Calculated properties

Compound; Symmetry; Functional; Remark; Highest-frequency Γ mode without LO–TO splitting [cm^-1]
pyrochlore Ge2Ho2O7; -; DFT (r2SCAN); without LO-TO splitting; 764
Li3O6SbTi; C2; DFT (r2SCAN); without LO-TO splitting; 664
BaMg2O8P2; P21/c; DFT (r2SCAN); without LO-TO splitting; 1130
Bi2KLaO6; R3; DFT (r2SCAN); without LO-TO splitting; 532